First-principles data

| Formula | System | Functional | Remark | Harmonic wavenumber (intensity-weighted mean) [cm-1] |
|---|---|---|---|---|
| α-cristobalite SiO2(101) with 4.9 single silanols per nm² | band of the antisymmetric Si-C stretch of CH3 bonded to Si (mixed with the motion of the slab's own bonds; rock of CH3 bonded to Si; 2 modes per cell) at the reacting site before the step O-SiMe3* + AlMe3 → O-AlMe2* + SiMe4 (earlier: SiMe3(NMe2) binds at O-H and loses NMe2 as HNMe2), 1.6 nm² cell | PBEsol | such values missed their lab check in r2SCAN+rVV10; less sure, as it couples to atoms that were held | 671 |